Compound  Space group  Functional  G_Hill [GPa]  Young's modulus (Voigt–Reuss–Hill average) [GPa]  Elastic constant C11 [GPa]  Elastic constant C12 [GPa]  Elastic constant C13 [GPa]  Elastic constant C33 [GPa]
rhombohedral Zr6Cr  R-3, #148  PET-OMat-S (machine-learned potential)  11.59  33.26  111.1  80.71  65.99  120.7
tetragonal V3Al  P4/mmm, #123  MACE-MPA-0 (machine-learned potential)  54.54  146.0  219.3  128.2  125.5  171.6